1. ordered Hf0.5Zr0.5S2 (C2/m, monoclinic), sheet, layer number N = 1: GGA-PBE theoretical smallest direct gap 1.118 eV